{"compound": "CuSc(CN2)2", "space_group": "R-3m", "method": "HSE", "computed least direct gap [eV]": 2.77}